Calculations on NbNi₁₂Sb₃ [P4/mmm] with DFT (r2SCAN) yield an average volume of niobium atoms by Bader partitioning of 12.2 Å3, an average volume of nickel atoms by Bader partitioning of 11.5 Å3 and an average volume of antimony atoms by Bader partitioning of 16.5 Å3.

Calculations on LaCoAl₃ [Pnma] with DFT (r2SCAN) yield an average volume of lanthanum atoms by Bader partitioning of 23.2 Å3, an average volume of cobalt atoms by Bader partitioning of 27.6 Å3 and an average volume of aluminum atoms by Bader partitioning of 14.0 Å3.